Calculated properties

BAs (F-43m) at a substitutional Se doping level of 5.7×10²⁰ cm⁻³ (As-site dopant fraction x = 1.56%), without spin-orbit coupling, periodic arrangement of neutral dopant atoms, undoped bulk r2SCAN cell dimensions; LAK on r2SCAN geometries (remark: not checked against measurements); shift of the valence band maximum on doping, referenced to the host atomic cores: -0.036 eV; spectral weight retained by the valence band edge: 99 %; atom-projected weight of Se at the valence band edge EV: 0.5 %; doping-induced conduction band edge shift (aligned at the host cores): -0.067 eV; Bloch character retained by the conduction band edge: 97 %; Se contribution to the conduction band minimum: 3.4 %
BAs (F-43m) at a substitutional Mg doping level of 5.7×10²⁰ cm⁻³ (B-site dopant fraction x = 1.56%), without spin-orbit coupling, periodic arrangement of neutral dopant atoms, undoped bulk r2SCAN cell dimensions; TASK on r2SCAN geometries (remark: not checked against measurements); shift of the valence band maximum on doping, referenced to the host atomic cores: 0.170 eV; spectral weight retained by the valence band edge: 82 %; atom-projected weight of Mg at the valence band edge EV: 1.3 %; doping-induced conduction band edge shift (aligned at the host cores): 0.040 eV; Bloch character retained by the conduction band edge: 97 %; Mg contribution to the conduction band minimum: 0.2 %
I-substituted 2H-WS2 (P63/mmc, 2.08% of S replaced, N_I = 7.7×10²⁰ cm⁻³), bulk layered host at its undoped r2SCAN+rVV10 lattice constants, regularly spaced neutral dopants, without spin-orbit effects; TASK on r2SCAN+rVV10 geometries (remark: not checked against measurements; its carriers are neither clearly free nor bound); shift of the valence band maximum on doping, referenced to the host atomic cores: -0.018 eV; spectral weight retained by the valence band edge: 99 %; atom-projected weight of I at the valence band edge EV: 0.2 %; minority-minus-majority spin splitting of the valence band maximum (VBM): 0.007 eV; doping-induced conduction band edge shift (aligned at the host cores): -0.115 eV; Bloch character retained by the conduction band edge: 87 %
3C polytype of SiC (F-43m) in which lead substitutes for 1.56% of the carbon atoms (7.6×10²⁰ dopants per cm³), without spin-orbit coupling, periodic arrangement of neutral dopant atoms, undoped bulk r2SCAN cell dimensions; LAK on r2SCAN geometries (remark: not checked against measurements); shift of the valence band maximum on doping, referenced to the host atomic cores: -0.128 eV; spectral weight retained by the valence band edge: 85 %; atom-projected weight of Pb at the valence band edge EV: 1.0 %; doping-induced conduction band edge shift (aligned at the host cores): -0.053 eV; Bloch character retained by the conduction band edge: 96 %; Pb contribution to the conduction band minimum: 1.9 %
lead-doped Si3Ge (P-4m2) with [Pb_Si] = 1.5×10²¹ cm⁻³ (4.17% of that sublattice), ordered alloy, periodic neutral dopants, site beside 2 Si and 2 Ge, undoped r2SCAN lattice, site symmetry mm2, no SOC; LAK on r2SCAN geometries (remark: not checked against measurements; another form is close in energy, and other methods may prefer it); shift of the valence band maximum on doping, referenced to the host atomic cores: 0.134 eV; spectral weight retained by the valence band edge: 91 %; atom-projected weight of Pb at the valence band edge EV: 8.3 %; doping-induced conduction band edge shift (aligned at the host cores): 0.013 eV; Bloch character retained by the conduction band edge: 96 %; Pb contribution to the conduction band minimum: 2.0 %
4H-SiC (P63mc) with Te on 1.56% of the C sites (7.6×10²⁰ cm⁻³), periodic array of neutral dopants, site beside 4 Si (hexagonal), at the undoped r2SCAN lattice, site symmetry m, no spin-orbit coupling; r²SCAN (remark: not checked against measurements; another form is close in energy, and other methods may prefer it); shift of the valence band maximum on doping, referenced to the host atomic cores: 0.128 eV; spectral weight retained by the valence band edge: 69 %; atom-projected weight of Te at the valence band edge EV: 12 %; doping-induced conduction band edge shift (aligned at the host cores): -0.040 eV; Bloch character retained by the conduction band edge: 74 %; Te contribution to the conduction band minimum: 2.5 %
InP (F-43m) at a substitutional Sb doping level of 6.1×10²⁰ cm⁻³ (P-site dopant fraction x = 3.12%), periodically repeated neutral impurity, at the pure host's r2SCAN+rVV10 lattice constants, SOC not included; HSE06 on r2SCAN geometries (remark: not checked against measurements); shift of the valence band maximum on doping, referenced to the host atomic cores: 0.071 eV; spectral weight retained by the valence band edge: 95 %; atom-projected weight of Sb at the valence band edge EV: 8.4 %; doping-induced conduction band edge shift (aligned at the host cores): 0.032 eV; Bloch character retained by the conduction band edge: 97 %; Sb contribution to the conduction band minimum: 0.9 %
InGaZnO4 (R3m) with S on 1.56% of the O sites (7.7×10²⁰ cm⁻³), crystal with Ga and Zn in separate layers, periodic array of neutral dopants, site beside 1 Ga and 3 Zn, at the undoped r2SCAN lattice, site symmetry 3m, no spin-orbit coupling; TASK on r2SCAN geometries (remark: not checked against measurements; another form is close in energy, and other methods may prefer it); shift of the valence band maximum on doping, referenced to the host atomic cores: 0.187 eV; spectral weight retained by the valence band edge: 55 %; atom-projected weight of S at the valence band edge EV: 19 %; doping-induced conduction band edge shift (aligned at the host cores): 0.046 eV; Bloch character retained by the conduction band edge: 99 %; S contribution to the conduction band minimum: 0.7 %
In2O3:B (Ia-3, 6.25% of In sites, [B] = 1.9×10²¹ cm⁻³), ordered array of neutral impurities, 6 nearest-neighbor O, pure host's r2SCAN lattice, local symmetry 1, spin-orbit coupling neglected; LAK on r2SCAN geometries (remark: not checked against measurements; another form is close in energy, and other methods may prefer it); shift of the valence band maximum on doping, referenced to the host atomic cores: 0.061 eV; spectral weight retained by the valence band edge: 50 %; atom-projected weight of B at the valence band edge EV: 0.0 %; doping-induced conduction band edge shift (aligned at the host cores): 0.063 eV; Bloch character retained by the conduction band edge: 90 %; B contribution to the conduction band minimum: 0.6 %
ZnSe (F-43m) with In on 1.56% of the Zn sites (3.4×10²⁰ cm⁻³), periodic array of neutral dopants, at the undoped r2SCAN lattice, no spin-orbit coupling; TASK on r2SCAN geometries (remark: not checked against measurements; its carriers are neither clearly free nor bound); shift of the valence band maximum on doping, referenced to the host atomic cores: -0.006 eV; spectral weight retained by the valence band edge: 99 %; atom-projected weight of In at the valence band edge EV: 0.2 %; minority-minus-majority spin splitting of the valence band maximum (VBM): 0.006 eV
InP (F-43m) at a substitutional Y doping level of 3.1×10²⁰ cm⁻³ (In-site dopant fraction x = 1.56%), periodically repeated neutral impurity, at the pure host's r2SCAN+rVV10 lattice constants, SOC not included; LAK on r2SCAN geometries (remark: not checked against measurements); shift of the valence band maximum on doping, referenced to the host atomic cores: -0.027 eV; spectral weight retained by the valence band edge: 98 %; atom-projected weight of Y at the valence band edge EV: 0.8 %; doping-induced conduction band edge shift (aligned at the host cores): 0.025 eV; Bloch character retained by the conduction band edge: 98 %; Y contribution to the conduction band minimum: 0.1 %
InAs (F-43m) with Sc on 1.56% of the In sites (2.8×10²⁰ cm⁻³), periodic array of neutral dopants, at the undoped r2SCAN+rVV10 lattice, no spin-orbit coupling; LAK on r2SCAN geometries (remark: not checked against measurements); shift of the valence band maximum on doping, referenced to the host atomic cores: -0.031 eV; spectral weight retained by the valence band edge: 97 %; atom-projected weight of Sc at the valence band edge EV: 1.2 %; doping-induced conduction band edge shift (aligned at the host cores): 0.043 eV; Bloch character retained by the conduction band edge: 98 %; Sc contribution to the conduction band minimum: 0.2 %